Calculated properties

C$_6$H$_{13}$N$_3$O$_9$S$_2$ (space group P$\bar{1}$, No. 2)
functional: r²SCAN+rVV10
avg. Bader charge (C): 0.46 e
avg. Bader charge (H): 0.43 e
avg. Bader charge (O): -1.37 e
avg. Bader charge (N): -1.26 e
avg. Bader charge (S): 3.93 e

Hf-Ta-Fe compound Hf$_5$TaFe$_6$ (space group Cmmm, No. 65)
functional: r²SCAN
theoretical VBM–CBM gap: 0.00 eV

Sr2PtZn4Ga3 (space group P-4m2)
functional: r²SCAN
volume-normalized absorption cross section of a small nanosphere in water (400–700 nm): 21 μm²/μm³
volume-normalized absorption cross section of a small nanosphere in water (700–1350 nm): 5.0 μm²/μm³

C9H21O4P (space group P63)
functional: r²SCAN+rVV10
average Bader volume of C: 8.9 Å3
average Bader volume of H: 5.8 Å3
average Bader volume of P: 5.0 Å3
average Bader volume of O: 16.3 Å3